Mg₃B₂N₄ (space group Ccce, No. 68) was studied in hybrid DFT (HSE06), where its atomic volume equals 14.4 A^3/atom. Ti₃PbO₇ (space group C2/c, No. 15) was studied in DFT (r2SCAN), where its atomic volume equals 12.0 A^3/atom.